crystal, space group, theory, result
LaCuW2O8, P-1, r2SCAN meta-GGA, mean Bader basin volume V_Bader of La 18.1 Å³; mean Bader basin volume V_Bader of Cu 14.1 Å³; mean Bader basin volume V_Bader of W 9.3 Å³; mean Bader basin volume V_Bader of O 14.1 Å³
Cs3Rb3ZnF8, R-3m, r2SCAN meta-GGA, mean Bader basin volume V_Bader of Cs 34.2 Å³; mean Bader basin volume V_Bader of Rb 26.0 Å³; mean Bader basin volume V_Bader of Zn 9.2 Å³; mean Bader basin volume V_Bader of F 16.7 Å³
Ta6WAl, Pm-3, r2SCAN meta-GGA, mean Bader basin volume V_Bader of Ta 17.4 Å³; mean Bader basin volume V_Bader of W 21.4 Å³; mean Bader basin volume V_Bader of Al 14.5 Å³
K2U3Te4O18, P-1, r2SCAN meta-GGA, mean Bader basin volume V_Bader of K 19.4 Å³; mean Bader basin volume V_Bader of U 14.4 Å³; mean Bader basin volume V_Bader of Te 18.4 Å³; mean Bader basin volume V_Bader of O 15.4 Å³
Ti5Mn4Ir, P4/mmm, r2SCAN meta-GGA, mean Bader basin volume V_Bader of Ti 9.9 Å³; mean Bader basin volume V_Bader of Mn 16.7 Å³; mean Bader basin volume V_Bader of Ir 21.1 Å³
FePt3, P63/mmc, r2SCAN meta-GGA, mean Bader basin volume V_Bader of Fe 9.5 Å³; mean Bader basin volume V_Bader of Pt 16.5 Å³
Hf2CP, P63/mmc, r2SCAN meta-GGA, mean Bader basin volume V_Bader of Hf 12.2 Å³; mean Bader basin volume V_Bader of C 14.9 Å³; mean Bader basin volume V_Bader of P 21.4 Å³
Ta3Rh4Pd, Pmma, r2SCAN meta-GGA, mean Bader basin volume V_Bader of Ta 13.4 Å³; mean Bader basin volume V_Bader of Rh 16.5 Å³; mean Bader basin volume V_Bader of Pd 15.3 Å³
Ta4NbGeB2, I4/mcm, r2SCAN meta-GGA, mean Bader basin volume V_Bader of Ta 14.9 Å³; mean Bader basin volume V_Bader of Nb 13.6 Å³; mean Bader basin volume V_Bader of Ge 18.2 Å³; mean Bader basin volume V_Bader of B 11.1 Å³
SrZrO3, R-3c, r2SCAN meta-GGA, mean Bader basin volume V_Bader of Sr 16.7 Å³; mean Bader basin volume V_Bader of Zr 9.8 Å³; mean Bader basin volume V_Bader of O 14.4 Å³
BaPd4In6, I-42m, r2SCAN meta-GGA, mean Bader basin volume V_Bader of Ba 26.0 Å³; mean Bader basin volume V_Bader of Pd 21.4 Å³; mean Bader basin volume V_Bader of In 23.5 Å³
Yb3Pt2Ga9, Immm, r2SCAN meta-GGA, mean Bader basin volume V_Bader of Yb 15.8 Å³; mean Bader basin volume V_Bader of Pt 22.9 Å³; mean Bader basin volume V_Bader of Ga 17.5 Å³